Calculated properties

Task: estimate the LDA result for a bilayer of PtSSe (S-Pt-Se from the bottom) in AbC BcA stacking (bottom-up stacking notation, uppercase anions) (remark: not checked against measurements).
Answer: bilayer energy minus that of the AbC AbC stacking sequence 100.31 meV per unit cell, d_int (distance between the layers' facing atomic planes) 2.915 Å, ΔV (top vacuum − bottom vacuum) 1142.7 mV, interlayer shear mode (SM) frequency for rigid layers 12.2 1/cm and layer-breathing phonon frequency with the layers treated as rigid 29.9 1/cm

Task: estimate the LDA result for a bilayer of SnSSe (Se-Sn-S from the bottom) on HfSe2 in AbC CaB stacking (sites lettered from the bottom, anions in capitals, strained to a common lattice) (remark: not checked against measurements).
Answer: bilayer energy minus that of the AbC AbC stacking sequence 81.72 meV per unit cell, d_int (distance between the layers' facing atomic planes) 3.567 Å and ΔV (top vacuum − bottom vacuum) -170.1 mV